Calculated properties

| compound | space group | system | theory | remark | result |
|---|---|---|---|---|---|
| HfO4Sn | Cmmm | -2.4% uniaxial strain along [001] | PBEsol | - | strain energy 8.193 meV/atom; σ (uniaxial, tension positive) -8.788 GPa |
| O6PbSrTi2 | I-42m | +1.5% biaxial strain in the (001) plane | PET-OMAD-S (machine-learned potential) | doubtful | strain energy 4.512 meV/atom; direction-averaged in-plane stress σ_ip (positive for tension) 4.297 GPa |
| LiNaS2 | P63/mmc | -1.5% biaxial strain in the (0001) plane | RPBE | - | strain energy 2.342 meV/atom; direction-averaged in-plane stress σ_ip (positive for tension) -1.088 GPa |
| Cs2Nb2I3Br3 | Amm2 | +1% biaxial strain in the (001) plane, other dimensions held | LDA | - | strain energy 1.090 meV/atom; direction-averaged in-plane stress σ_ip (positive for tension) 0.525 GPa |
| CdMgO3Zn | Cm | +0.5% biaxial strain in the (001) plane | PBEsol | - | strain energy 0.235 meV/atom; direction-averaged in-plane stress σ_ip (positive for tension) 0.675 GPa |
| F7Rb3Ti | P4/mbm | -1.5% uniaxial strain along [100], other dimensions held | PET-OMAD-S (machine-learned potential) | - | strain energy 0.395 meV/atom; σ (uniaxial, tension positive) -0.494 GPa |
| PtNi3Ge2Si2 | Pm | -1.5% biaxial strain in the (001) plane | PET-OMat-S (machine-learned potential) | - | strain energy 4.343 meV/atom; direction-averaged in-plane stress σ_ip (positive for tension) -3.386 GPa |
| AlHf2O8V | I-4 | +3.6% biaxial strain in the (001) plane | PBE | - | strain energy 34.36 meV/atom; direction-averaged in-plane stress σ_ip (positive for tension) 13.69 GPa |
| chalcopyrite MgN2Si | - | +1.6% uniaxial strain along [001] | PBEsol | - | strain energy 0.673 meV/atom; σ (uniaxial, tension positive) 1.298 GPa |
| Ba2O6SnTi | P4/mmm | -1.2% uniaxial strain along [001] | PBE | - | strain energy 1.472 meV/atom; σ (uniaxial, tension positive) -2.717 GPa |
| Bi2O6PbSn | R3 | +1% biaxial strain in the (10-10) plane | MACE-MPA-0 (machine-learned potential) | - | strain energy -1.273 meV/atom; direction-averaged in-plane stress σ_ip (positive for tension) -0.212 GPa |
| MgAgAs-type LuNiSb | - | +1.2% biaxial strain in the (111) plane | PBEsol | - | strain energy 3.469 meV/atom; direction-averaged in-plane stress σ_ip (positive for tension) 2.396 GPa |
| CoAg | P-6m2 | -3.6% uniaxial strain along [11-20], other dimensions held | EAM (force field) | - | strain energy 14.28 meV/atom; σ (uniaxial, tension positive) -9.326 GPa |
| h-BN | P63/mmc | -3% biaxial strain in the (0001) plane | rev-vdW-DF2 | - | strain energy 59.24 meV/atom; direction-averaged in-plane stress σ_ip (positive for tension) -37.80 GPa |
| AlGaN2 | P4/mmm | +1.6% biaxial strain in the (001) plane | WC | - | strain energy 5.156 meV/atom |
| Cu2ZnSnS4 | I-4 | +1% biaxial strain in the (001) plane | CHGNet 0.3.0 (machine-learned potential) | - | strain energy 0.635 meV/atom; direction-averaged in-plane stress σ_ip (positive for tension) 0.432 GPa |
| PdTiZn2 | P4/mmm | +1.6% biaxial strain in the (100) plane, other dimensions held | MACE-MPA-0 (machine-learned potential) | - | strain energy 4.601 meV/atom; direction-averaged in-plane stress σ_ip (positive for tension) 2.948 GPa |
| AlAsGa3P3 | R3m | -4.5% biaxial strain in the (11-20) plane | PET-OMat-S+D3(BJ) (machine-learned potential) | - | strain energy 45.34 meV/atom; direction-averaged in-plane stress σ_ip (positive for tension) -7.865 GPa |
| CaCd2Cl8Mg | P2/m | +3.38% shear strain between [010] and [100] | MACE-MPA-0+D3(BJ) (machine-learned potential) | - | strain energy 1.471 meV/atom; shear stress τ 0.574 GPa |
| GeO8SiSn2 | Immm | +3% biaxial strain in the (001) plane, other dimensions held | rigid-ion Morse (force field) | - | strain energy 37.52 meV/atom; direction-averaged in-plane stress σ_ip (positive for tension) 17.92 GPa |
| AlO3Sc | C2/m | +1.5% biaxial strain in the (001) plane | rigid-ion Morse (force field) | - | strain energy 5.357 meV/atom; direction-averaged in-plane stress σ_ip (positive for tension) 5.181 GPa |
| MoSSe | P-6m2 | +3% biaxial strain in the (0001) plane, other dimensions held | LDA | - | strain energy 24.88 meV/atom; direction-averaged in-plane stress σ_ip (positive for tension) 7.249 GPa |
| CdMgSSe | P3m1 | -2.4% biaxial strain in the (10-10) plane | PBE | - | strain energy 7.154 meV/atom; direction-averaged in-plane stress σ_ip (positive for tension) -1.726 GPa |
| CuBS2 | I-42d | -0.5% biaxial strain in the (001) plane | MACE-MPA-0 (machine-learned potential) | - | strain energy 0.305 meV/atom; direction-averaged in-plane stress σ_ip (positive for tension) -0.688 GPa |